DFT results

r2SCAN run on Hf3Ni2AuZn3 in P-62m finished: principal EFG component Vzz at the Hf site = 9.50 ×10²¹ V/m², asymmetry parameter of the electric field gradient at Hf = 0.04, magnitude of the Hf quadrupole coupling constant = 774 MHz, highest nuclear quadrupole resonance frequency of hafnium = 166 MHz
r²SCAN with HSE06 band edges run on IrV3O9 in C2/c, silicon incorporated on the vanadium sublattice, site 8f at 0.12 0.1 0.18, in the growth that favours it most (remark: further charges may be stable) finished: E_form at the VBM (q = 0) = 1.67 eV, E_form at the VBM (q = -1) = 2.13 eV
r2SCAN run on Au4In3Si in Pmm2 finished: asymmetry parameter of the electric field gradient at Si = 0.16
r²SCAN with HSE06 band edges run on rutile titanium dioxide in P4_2/mnm, iridium incorporated on the titanium sublattice (remark: further charges may be stable) finished: transition level ε(1-/0) measured from the VBM = 1.86 eV, transition level ε(1-/0) measured down from the CBM = 1.52 eV
r2SCAN run on BaIr2In9 in P6/mmm, Ir-193 Moessbauer spectrometry finished: iridium quadrupole splitting Δ = -0.15 mm/s, principal EFG component Vzz at the Ir site = -1.00 ×10²¹ V/m², asymmetry parameter of the electric field gradient at Ir = 0.00
HSE06 + spin-orbit coupling run on low-temperature covellite (copper monosulfide) finished: intrinsic c-axis thermopower at 600 K = 7 uV/K, intrinsic c-axis thermopower at 900 K = 13 uV/K
r2SCAN run on NiPt4Au in P4/mmm, Au-197 Moessbauer spectrometry finished: gold quadrupole splitting Δ = -0.15 mm/s, principal EFG component Vzz at the Au site = -1.44 ×10²¹ V/m², asymmetry parameter of the electric field gradient at Au = 0.00
r²SCAN+rVV10 run on zirconium disilicide (010) [Cmcm] on Cu3VS4(100) [P-43m] finished: interface dipole barrier = -1.09 eV
r2SCAN run on Co54Zr20Fe19B7 metallic glass (remark: a learned potential made the glass; the density missed its lab check) finished: mean coordination by solid-angle shells = 12.100, mean bond length by solid-angle shells = 2.629 Å
r2SCAN run on hollandite-type AgMn4O8 finished: magnetic ordering (Curie) temperature = 62 K, magnetic ordering temperature in the mean-field approximation = 73 K, paramagnetic Curie–Weiss temperature = 73 K, energy width of the spin-wave spectrum = 24 meV, stiffness constant D in the magnon dispersion E = Dq² = 55 meV Å², micromagnetic exchange constant = 2.1 pJ/m
HSE06 + spin-orbit coupling run on GeSi2S6 in C2/c, p-type conduction finished: peak relaxation-time-normalized power factor at 300 K with S at least 100 μV K⁻¹ in absolute value = 5.9 ×10¹⁰ W/(m K² s)
r2SCAN run on Y3Sc3IrTe2 in P-62m, Ir-193 Moessbauer spectrometry finished: iridium quadrupole splitting Δ = 2.66 mm/s, principal EFG component Vzz at the Ir site = 17.2 ×10²¹ V/m², asymmetry parameter of the electric field gradient at Ir = 0.00
r2SCAN run on YAuSi3 in P2/m, 197Au Mössbauer spectrum finished: gold quadrupole splitting Δ = -1.89 mm/s, principal EFG component Vzz at the Au site = -17.8 ×10²¹ V/m², asymmetry parameter of the electric field gradient at Au = 0.09
r²SCAN + spin-orbit coupling run on YNbN2 in P6_3/mmc (remark: The undoped crystal's own electrons and holes change the coefficient by 10 μV/K or more up to 10¹⁸ per cm³ at 300 K, up to 10¹⁹ at 600 K and up to 10²⁰ at 900 K, and the second set's often at heavier doping and lower temperature too. Those values hang on the gap, and on giving electrons and holes the same relaxation time. r2SCAN usually makes a gap too narrow. HSE06 gives these bands a gap of 0.35 eV) finished: Seebeck coefficient at zero doping and T = 900 K = -3 uV/K
r²SCAN + spin-orbit coupling run on FeNiCu in P4/nmm finished: local orbital moment on Fe for spin quantisation along the c axis = 0.053 Bohr magnetons, local orbital moment on Cu for spin quantisation along the c axis = 0.002 Bohr magnetons, orbital moment of Fe for a-axis magnetisation = 0.052 Bohr magnetons, orbital moment of Cu for a-axis magnetisation = 0.000 Bohr magnetons
r2SCAN run on Ti4CoRh in P4/mmm finished: number of electrons per f.u. not assigned to any atom = 0.37
r²SCAN + spin-orbit coupling run on SrZnSi in P6_3/mmc, p-type conduction (remark: The undoped crystal's own electrons and holes change the coefficient by 10 μV/K or more up to 10²⁰ per cm³ at 300 K, up to 10²⁰ at 600 K and up to 10²¹ at 900 K, and the second set's often at heavier doping and lower temperature too. Those values, of which some even have their sign reversed, hang on the overlap, and on giving electrons and holes the same relaxation time. r2SCAN can close a real gap. HSE06 gives these bands no gap) finished: 900 K Seebeck coefficient when doped to 1e+18 carriers per cubic centimeter = -7 uV/K, 900 K Seebeck coefficient when doped to 1e+19 carriers per cubic centimeter = -7 uV/K, 900 K Seebeck coefficient when doped to 1e+20 carriers per cubic centimeter = -3 uV/K
HSE06 + spin-orbit coupling run on ordered CdTe0.2Se0.8 in P3m1, p-type conduction finished: maximum PF/τ at 300 K = 1.5 ×10¹⁰ W/(m K² s), maximum PF/τ at 600 K = 3.6 ×10¹⁰ W/(m K² s), maximum PF/τ at 900 K = 5.9 ×10¹⁰ W/(m K² s)
r²SCAN+rVV10 run on Ba5AuI5 in C2/m finished: net magnetic moment μ = 0.0 μB per atom
r2SCAN run on SrAl2TeO6 in C2/c finished: electron polaron mass = 8.1 m0
r2SCAN run on La4CoCu2 in C2/m finished: magnitude of the Cu quadrupole coupling constant = 27.1 MHz, highest nuclear quadrupole resonance frequency of copper = 14.8 MHz
r²SCAN + spin-orbit coupling run on BaSnVF6 in P1 finished: μ_orb of V (spins ∥ [−0.86 −0.66 1]) = -0.026 Bohr magnetons, μ_orb of V (spins ∥ [0.50 1 0.91]) = -0.026 Bohr magnetons
r²SCAN + spin-orbit coupling run on V2Fe3Al3 in Immm finished: local orbital moment on V for spin quantisation along the c axis = -0.005 Bohr magnetons
r2SCAN run on Ga5P3Te2S in Pmm2 finished: rms vibrational amplitude of gallium along a single axis at T = 0 K = 0.043 Å, rms vibrational amplitude of phosphorus along a single axis at T = 0 K = 0.047 Å, rms vibrational amplitude of tellurium along a single axis at T = 0 K = 0.039 Å, rms vibrational amplitude of sulfur along a single axis at T = 0 K = 0.058 Å